Calculated properties

compound	symmetry	method	mean Bader charge (Cm) [e]	mean Bader charge (B) [e]	mean Bader charge (F) [e]
Cm(BF4)3	P63/m	DFT-r2SCAN	2.46	2.52	-0.84